Calculated properties

1. BaSrCu2O4 (Amm2): r²SCAN+U EFG tensor eigenvalue Vzz for Ba -6.25 ×10²¹ V/m², asymmetry parameter η of the Ba EFG tensor 0.79, modulus of the barium nuclear quadrupole coupling e²Qq/h 35.7 MHz, highest Ba NQR frequency 19.6 MHz, EFG tensor eigenvalue Vzz for Sr 3.62 ×10²¹ V/m², asymmetry parameter η of the Sr EFG tensor 0.53
2. C20H12N4S2Se2 (P21/c, No. 14): r²SCAN+rVV10 EFG tensor eigenvalue Vzz for Se 46.3 ×10²¹ V/m², asymmetry parameter η of the Se EFG tensor 0.61, EFG tensor eigenvalue Vzz for S 16.4 ×10²¹ V/m², asymmetry parameter η of the S EFG tensor 0.60, modulus of the sulfur nuclear quadrupole coupling e²Qq/h 27.5 MHz, highest S NQR frequency 14.5 MHz